Simulation summary

HSE06 hybrid DFT gives Ca2 Cd1 O3 (Immm) (on the lattice of Ca2MgO3) a calculated band-gap energy of 4.1 eV.